Computed values

| Formula | Symmetry | Theory | Result |
|---|---|---|---|
| antiperovskite AlLa3N(100) surface | - | r²SCAN | surface energy 0.87 J/m2 |
| HoTiGe (holmium titanium germanide) | P4/nmm | r²SCAN | density 7.63 g/cm³; energy above competing phases -52 meV/atom; states at Fermi level 0.37 per eV per atom |